gaseous SeMe(OtBu), name: (tert-butoxo)(methyl)selenium
functional: binary-encounter-Bethe (BEB) theory on G0W0 levels//ωB97X-D3(BJ)
remark: not checked against measurements
σ_ion (total, electron impact, 70 eV): 21.1 Å²
σ_ion (total, electron impact, 100 eV): 20.4 Å²
σ_ion (total, electron impact, 200 eV): 16.0 Å²
σ_ion (total, electron impact, 500 eV): 9.30 Å²
σ_ion (total, electron impact, 1000 eV): 5.61 Å²

gaseous PtI, name: platinum monoiodide
functional: binary-encounter-Bethe (BEB) theory on G0W0 levels//ωB97X-D3(BJ)
remark: not checked against measurements
σ_ion (total, electron impact, 70 eV): 13.2 Å²
σ_ion (total, electron impact, 100 eV): 12.5 Å²
σ_ion (total, electron impact, 200 eV): 9.56 Å²
σ_ion (total, electron impact, 500 eV): 5.49 Å²
σ_ion (total, electron impact, 1000 eV): 3.30 Å²

gaseous S(OtBu)2, name: bis(tert-butoxo)sulfur
functional: binary-encounter-Bethe (BEB) theory on Hartree-Fock orbitals with an ωB97M-V threshold
remark: not checked against measurements
σ_ion (total, electron impact, 70 eV): 26.5 Å²
σ_ion (total, electron impact, 100 eV): 26.1 Å²
σ_ion (total, electron impact, 200 eV): 21.1 Å²
σ_ion (total, electron impact, 500 eV): 12.5 Å²
σ_ion (total, electron impact, 1000 eV): 7.59 Å²